Simulation summary

At the r2SCAN meta-GGA level, a (010)-oriented orthorhombic Rh$_3$V$_2$ surface (space group Immm, No. 71) (film thickness 5.4 Å) (remark: doubtful) shows a work function of 4.5 eV.
At the LDA+SOC level, a slab cut parallel to the (0001) plane of Zn$_2$Pt$_3$ (slab thickness ca. 11 Å, Miller indices {111} in the underlying cubic lattice, Ni substitution at the outermost Pt positions) shows a density of states within about 0.2 eV of the Fermi level of 0.735 states/eV per atom.
At the r2SCAN+D4+SOC level, a (110)-oriented fluorite-type RaF$_2$ surface (film thickness 4.5 Å) shows a surface energy of 0.5 J/m2.
According to r2SCAN meta-GGA, Pd replacing Sn (Pd$_{Sn}$) in ζ′-SnAu$_5$ (1 of 4 replaced) has a lattice constant a of 5.077 Å, a lattice constant c of 14.57 Å, a mean distance from the doped site to its 12 nearest neighbours of 2.899 Å and a change in volume per atom of -1.689 %.
At the vdW-DF2 level, the (110) surface of TiVCrMn (space group P4mm) (4.1 Å film) (remark: doubtful: it includes the strain energy of another functional's geometry) shows a surface energy of 2.5 J/m2.
At the HSE06 hybrid DFT level, Mn replacing Mo (Mn$_{Mo}$) in hexagonal MoTaSi (space group P$\bar{6}$2m, No. 189) (1 of 9 replaced) (remark: doubtful: it includes the strain energy of another functional's geometry) shows a substitution energy of 1.8 eV.
According to DFT (PBEsol), a neutral Pt vacancy (next to 2 Al, 2 Mo, 2 Nb and 6 Pt) in NbMo2Pt4Al4 (space group Cm) (33-atom cell) (remark: doubtful: the average over energy may be far from the value at the Fermi level itself, and can even change the other way) has a density of states within about 0.4 eV of the Fermi level of 0.677 states/eV per atom.
At the DFT (PBEsol) level, a (100)-oriented triclinic MnTlLi$_2$Br$_6$ surface (space group P$\bar{1}$, No. 2) (film thickness 5.2 Å) shows a net moment of 0.4 μB/atom.